DFT results

crystal, symmetry, case, theory, remark, result, measured
PbPt2Sc, "Cmcm, no. 63", -, DFT (r2SCAN), -, density 13.58 g/cm³; mean distance to the nearest neighbour 2.808 Å; lattice constant a 3.379 Å; lattice constant b 13.34 Å; lattice constant c 6.969 Å; mean distance from the Pb site to its 9 nearest neighbours 3.083 Å, -
AgCl6CoK2, "P-3m1, no. 164", -, DFT-PBEsol, -, density 2.970 g/cm³; mean distance to the nearest neighbour 2.479 Å; lattice constant a 6.709 Å; lattice constant c 6.566 Å; mean distance from the K site to its 9 nearest neighbours 3.306 Å, -
Lu3NbO7, "Pnma, no. 62", -, DFT-PBEsol, -, density 8.810 g/cm³; mean distance to the nearest neighbour 2.061 Å; lattice constant a 7.235 Å; lattice constant b 10.30 Å; lattice constant c 7.386 Å; mean distance from the Lu site to its first shell of neighbours 2.287 Å, -
I6Li2Re, "P-31m, no. 162", -, r2SCAN+rVV10, not the ground state, density 5.397 g/cm³; mean distance to the nearest neighbour 2.782 Å; lattice constant a 7.095 Å; lattice constant c 6.787 Å; mean distance from the I site to its 3 nearest neighbours 2.861 Å, -
MnSe5Ta, "P2_1/m, no. 11", "collinear AFM, moments changing sign from one (010) plane to the next", r2SCAN+rVV10, -, density 6.801 g/cm³; mean distance to the nearest neighbour 2.504 Å, -
MgNi2O5, "Cmcm, no. 63", "collinear AFM, moments changing sign from one (110) plane to the next", DFT (r2SCAN), -, density 3.613 g/cm³; mean distance to the nearest neighbour 1.771 Å, -
FeGaO4, "P2_1/c, no. 14", -, DFT (r2SCAN), not the ground state, density 5.505 g/cm³; mean distance to the nearest neighbour 1.841 Å; lattice constant a 5.323 Å; lattice constant b 4.431 Å; lattice constant c 5.300 Å; β of the conventional cell 113.8 °, -
I6MgNaSc, "P312, no. 149", -, DFT-PBEsol, -, density 4.363 g/cm³; mean distance to the nearest neighbour 2.907 Å; lattice constant a 7.328 Å; lattice constant c 6.987 Å; mean distance from the Sc site to its 6 nearest neighbours 2.866 Å, -
AuHg2AlSe4, I-42m, -, DFT (r2SCAN), -, density 7.276 g/cm³; mean distance to the nearest neighbour 2.504 Å; lattice constant a 6.018 Å; lattice constant c 11.86 Å; mean distance from the Au site to its 4 nearest neighbours 2.621 Å, -
AgAuCs2S2, "Ama2, no. 40", -, DFT-PBEsol, -, density 6.260 g/cm³; mean distance to the nearest neighbour 2.842 Å; lattice constant a 10.48 Å; lattice constant b 14.96 Å; lattice constant c 8.596 Å, -
HfO4Ti, "P-4m2, no. 115", -, DFT (r2SCAN), -, density 7.732 g/cm³; mean distance to the nearest neighbour 1.976 Å; lattice constant a 3.476 Å; lattice constant c 5.160 Å; mean distance from the Ti site to its 4 nearest neighbours 1.953 Å, HfO4Ti (Pbcn): density = 7.21 g/cm³
CoFe6Ni6Pt2V, "Cm, no. 8", -, DFT-PBEsol, doubtful, density 10.77 g/cm³; mean distance to the nearest neighbour 2.484 Å; lattice constant a 10.14 Å; lattice constant b 5.039 Å; lattice constant c 8.746 Å; β of the conventional cell 125.0 °, -
BiTeY2, "Imma, no. 74", -, DFT (r2SCAN), -, density 7.013 g/cm³; mean distance to the nearest neighbour 3.115 Å; lattice constant a 8.837 Å; lattice constant b 12.49 Å; lattice constant c 8.825 Å, -
CsVCl6, F-43m, -, hybrid DFT (HSE06), -, density 2.317 g/cm³; mean distance to the nearest neighbour 2.432 Å; lattice constant a 10.44 Å; shortest distance from V to another atom 2.249 Å, -
NbSi2Ti3, "Fmm2, no. 42", -, DFT (r2SCAN), -, density 5.186 g/cm³; mean distance to the nearest neighbour 2.580 Å; lattice constant a 4.973 Å; lattice constant b 8.666 Å; lattice constant c 8.698 Å; mean distance from the Nb site to its 15 nearest neighbours 2.992 Å, -
Nb7Sn, I4/mmm, -, DFT (r2SCAN), -, density 8.644 g/cm³; mean distance to the nearest neighbour 2.844 Å; lattice constant a 4.691 Å; lattice constant c 13.43 Å; mean distance from the Sn site to its 8 nearest neighbours 2.941 Å, -